Calculated properties

r²SCAN predicts that rhombohedral Fe3Ge2 (R-3m, no. 166) (remark: doubtful) has a min. optical phonon freq. at Γ (imag. as negative) of 97.35 cm^-1.
PET-MAD-S 1.6 (machine-learned potential) gives NaMg2AlS4 (I-42m) a min. optical phonon freq. at Γ (imag. as negative) of 116.7 cm^-1.
PBEsol predicts that hexagonal Mg2FeGa3 (P63/mmc, no. 194) has a min. optical phonon freq. at Γ (imag. as negative) of 59.69 cm^-1.
EAM (force field) predicts that tetragonal Zr4Al (I4/m, no. 87) has a min. optical phonon freq. at Γ (imag. as negative) of 101.1 cm^-1.
PET-OMat-S (machine-learned potential) predicts that CaAuInGa (C2/m) has a min. optical phonon freq. at Γ (imag. as negative) of 56.80 cm^-1.
PBEsol predicts that tetragonal Mn2Fe3Pd3Ni2 (P4mm, no. 99) (remark: not the ground state) has a min. optical phonon freq. at Γ (imag. as negative) of 60.35 cm^-1.
PBEsol gives InAsO4 (I41/amd) a min. optical phonon freq. at Γ (imag. as negative) of 55.78 cm^-1, an average high-frequency dielectric constant of 4.147 and a zero-frequency electronic refractive index (directional average) of 2.036.
PBEsol gives Mn2Ge (P-62m) a min. optical phonon freq. at Γ (imag. as negative) of 121.4 cm^-1.
PET-OMat-S (machine-learned potential) predicts that SrRh2Ga2 (I4/mmm) has a min. optical phonon freq. at Γ (imag. as negative) of 102.2 cm^-1.
PBEsol predicts that orthorhombic La3As2S (Immm, no. 71) has a min. optical phonon freq. at Γ (imag. as negative) of 90.91 cm^-1.
PET-OMat-S (machine-learned potential) gives tetragonal Fe5PtPd3Ni (P4mm, no. 99) a min. optical phonon freq. at Γ (imag. as negative) of 50.39 cm^-1.
PET-MAD-S 1.6 (machine-learned potential) gives orthorhombic MgPd6Ag5 (Cmmm, no. 65) a min. optical phonon freq. at Γ (imag. as negative) of 78.56 cm^-1.
PET-OMat-S (machine-learned potential) gives tetragonal Cd2SnGeAs4 (I-42m, no. 121) a min. optical phonon freq. at Γ (imag. as negative) of 41.70 cm^-1.
PBEsol predicts that AgCuAl2Te4 (I-42m) has a min. optical phonon freq. at Γ (imag. as negative) of 45.55 cm^-1.
PBEsol gives trigonal BaZrPd2Sb2 (P-3m1, no. 164) a min. optical phonon freq. at Γ (imag. as negative) of 17.01 cm^-1.
PBEsol predicts that hexagonal HgP2 (P63/mmc, no. 194) has a min. optical phonon freq. at Γ (imag. as negative) of 13.73 cm^-1.
PET-OMAD-S (machine-learned potential) predicts that tetragonal CaZnGa3 (I-4m2, no. 119) has a min. optical phonon freq. at Γ (imag. as negative) of 51.36 cm^-1.
PBEsol gives tetragonal ScHfTaO6 (P42nm, no. 102) a min. optical phonon freq. at Γ (imag. as negative) of 61.21 cm^-1.
PBEsol predicts that Fr3IrF6 (Fm-3m) has a min. optical phonon freq. at Γ (imag. as negative) of -52.69 cm^-1.
PBEsol predicts that hexagonal SrHOI (P63mc, no. 186) has a min. optical phonon freq. at Γ (imag. as negative) of 26.34 cm^-1.
PET-MAD-S 1.6 (machine-learned potential) gives orthorhombic YLuS3 (Cmcm, no. 63) a min. optical phonon freq. at Γ (imag. as negative) of 54.75 cm^-1.
PBEsol predicts that Mg3Y4Bi (R-3m) has a min. optical phonon freq. at Γ (imag. as negative) of 64.37 cm^-1.
MACE-MPA-0 (machine-learned potential) predicts that orthorhombic TaNbNi (Fddd, no. 70) has a min. optical phonon freq. at Γ (imag. as negative) of 65.56 cm^-1.
PBEsol predicts that La2PtSe (P63/mmc) has a min. optical phonon freq. at Γ (imag. as negative) of 35.45 cm^-1.
MACE-MPA-0 (machine-learned potential) gives PdIn2 (Fddd) a min. optical phonon freq. at Γ (imag. as negative) of 42.46 cm^-1.
PBEsol predicts that Mg2Cd2Se3Te (R3m) has a min. optical phonon freq. at Γ (imag. as negative) of 24.60 cm^-1.
PBEsol gives orthorhombic TaPt2Pd (Pmmn, no. 59) a min. optical phonon freq. at Γ (imag. as negative) of 97.04 cm^-1.
PET-MAD-S 1.6+D3(BJ) (machine-learned potential) gives monoclinic ThSe2Cl2 (C2/m, no. 12) a min. optical phonon freq. at Γ (imag. as negative) of 42.91 cm^-1.
PET-OMat-S (machine-learned potential) gives tetragonal Ti4VGa3 (I4/mcm, no. 140) a min. optical phonon freq. at Γ (imag. as negative) of 91.28 cm^-1.
PBEsol predicts that cubic ScAgCuIn (F-43m, no. 216) has a min. optical phonon freq. at Γ (imag. as negative) of 105.0 cm^-1.
PET-OMAD-S (machine-learned potential) predicts that tetragonal Ta4MoC4 (I4/m, no. 87) has a min. optical phonon freq. at Γ (imag. as negative) of 60.80 cm^-1.
PBEsol gives tetragonal La3RhSe2 (I4/mmm, no. 139) a min. optical phonon freq. at Γ (imag. as negative) of 53.02 cm^-1.